DFT results

DFT-PBEsol predicts that MgPb₃SnS₅ (112̄0) [R3m, #160] (4.0 Å slab) has a surface energy σ of 0.2 J m⁻². DFT-HSE06 predicts that the (11-20) surface of Au2SnSb [R-3m] (8.1 Å film) (remark: doubtful: it includes the strain energy of another functional's geometry) has a surface energy σ of 0.6 J m⁻². DFT-HSE06 predicts that Ag₂SiSeTe₂ (010) [Cmc2₁, #36] (11.1 Å slab) has a surface energy σ of 0.2 J m⁻². HSE03 gives the (010) surface of ScCoTiSi2 [C2/m] (7.7 Å film) (remark: doubtful: it includes the strain energy of another functional's geometry) a surface energy σ of 2.4 J m⁻². DFT-r2SCAN predicts that the (110) surface of Y4ScSe4 [I4/m] (12.3 Å film) has a surface energy σ of 0.8 J m⁻². PBEsol+SOC predicts that U₂RhC₂ (001) [I4/mmm, #139] (6.2 Å slab) has a surface energy σ of 2.3 J m⁻². PBEsol+D3(BJ) gives BeZn₃SeTe₃ (010) [Cm, #8] (4.1 Å slab) (remark: doubtful: it includes the strain energy of another functional's geometry) a surface energy σ of 0.6 J m⁻². PET-OMat-S (machine-learned potential) gives the (001) surface of CsRb4I5 [Immm] (13.0 Å film) a surface energy σ of 0.1 J m⁻². DFT (LDA) gives the (100) surface of La2Ni2Ga [P4/mbm] (7.2 Å film) (remark: doubtful: it includes the strain energy of another functional's geometry) a surface energy σ of 1.4 J m⁻². DFT-HSE06 gives Sr₃ZnIn (001) [Cmcm, #63] (5.6 Å slab) (remark: doubtful: it includes the strain energy of another functional's geometry) a surface energy σ of 0.5 J m⁻². optB88-vdW predicts that RbTlI₂ (101̄0) [R3̄m, #166] (7.2 Å slab) (remark: doubtful: it includes the strain energy of another functional's geometry) has a surface energy σ of 0.3 J m⁻². DFT-HSE06 gives the (010) surface of Sr2Ni2As2N [C2/m] (4.0 Å film) (remark: doubtful: it includes the strain energy of another functional's geometry) a surface energy σ of 0.8 J m⁻². DFT-HSE06 gives MnNi₃Zn₂ (101̄0) [P3̄m1, #164] (10.4 Å slab) (remark: doubtful: it includes the strain energy of another functional's geometry) a surface energy σ of 1.9 J m⁻². MACE-MPA-0 (machine-learned potential) predicts that CuGaSTe (010) [Cc, #9] (8.0 Å slab) has a surface energy σ of 0.3 J m⁻². PET-OMat-S (machine-learned potential) predicts that Fe₄Co₃Pd (100) [I4/mmm, #139] (9.6 Å slab) has a surface energy σ of 2.1 J m⁻². HISS gives ordered Mg₀.₄Cd₀.₆Se₀.₆Te₀.₄ (112̄0) [R3m, #160] (4.4 Å slab) (remark: doubtful: it includes the strain energy of another functional's geometry) a surface energy σ of 0.3 J m⁻². DFT (LDA) gives the (110) surface of Ga [Cmcm] (10.5 Å film) (remark: doubtful: it includes the strain energy of another functional's geometry) a surface energy σ of 0.7 J m⁻². In the lab, Ga (Cmce) shows a mean surface energy of 0.77 J/m² (293 K). vdW-DF gives MoSi2-type Au₂Al (101) [I4/mmm, #139] (9.3 Å slab) (remark: doubtful: it includes the strain energy of another functional's geometry) a surface energy σ of 1.0 J m⁻². DFT (LDA) gives PtGeSb (001) [P2₁/c, #14] (5.8 Å slab) (remark: doubtful: it includes the strain energy of another functional's geometry) a surface energy σ of 1.0 J m⁻². DFT-PBEsol predicts that the (0001) surface of Ca2RuZn6 [P-3m1] (5.8 Å film) has a surface energy σ of 1.0 J m⁻². r²SCAN+D3(BJ)-ATM predicts that Zr₂Nb₂CN₃ (112̄0) [R3m, #160] (7.9 Å slab) has a surface energy σ of 3.0 J m⁻². DFT-r2SCAN gives MgAu₄Zn₂Al (101̄0) [R3̄m, #166] (6.5 Å slab) a surface energy σ of 1.0 J m⁻². DFT-r2SCAN predicts that TaWMo₂C₄ (112̄0) [P3m1, #156] (7.3 Å slab) has a surface energy σ of 3.5 J m⁻². DFT-r2SCAN predicts that V₅Mo (100) [Cmmm, #65] (6.3 Å slab) has a surface energy σ of 2.8 J m⁻². vdW-DF3-opt1 gives the (001) surface of TiTa [P4/nmm] (19.3 Å film) a surface energy σ of 1.7 J m⁻². HSE12 predicts that the (111) surface of L12 ZrPt3 [Pm-3m] (9.2 Å film) (remark: doubtful: it includes the strain energy of another functional's geometry) has a surface energy σ of 2.0 J m⁻². DFT (LDA) gives Ca₂ZnO₃ (110) [Cmc2₁, #36] (11.2 Å slab) (remark: doubtful: it includes the strain energy of another functional's geometry) a surface energy σ of 1.4 J m⁻². DFT-r2SCAN gives CoPt₂Cu₄ (010) [Immm, #71] (7.2 Å slab) a surface energy σ of 1.9 J m⁻². DFT-HSE06 gives the (001) surface of NaHF2 [Pnnm] (6.9 Å film) a surface energy σ of 0.3 J m⁻². DFT-HSE06 gives the (001) surface of CoPd2 [C2/m] (11.9 Å film) (remark: doubtful: it includes the strain energy of another functional's geometry) a surface energy σ of 1.0 J m⁻². DFT-r2SCAN predicts that HfTaCN (112̄0) [P3m1, #156] (4.6 Å slab) has a surface energy σ of 3.2 J m⁻². AM05 predicts that ScNbN₂ (112̄0) [P6₃/mmc, #194] (7.6 Å slab) (remark: doubtful: it includes the strain energy of another functional's geometry) has a surface energy σ of 3.2 J m⁻².